## bare Cu(111) surface, surface Cu atom (bonded to 9 Cu, and to S of the adsorbate; level with the adsorbate-free surface's top heavy atom) beside intact adsorbed SO2, surface coverage 1.14 nm⁻²
r²SCAN ΔSCF on r²SCAN+rVV10 geometries results
Fermi-referenced Cu 2p3/2 XPS binding energy calibrated to a single measured peak: 932.98 eV
XPS chemical shift of Cu 2p3/2 from the substrate component: 0.18 eV
initial-state contribution to the substrate-referenced copper 2p3/2 binding-energy shift: 0.35 eV
final-state term of ΔEB(Cu 2p3/2) relative to the substrate peak: -0.17 eV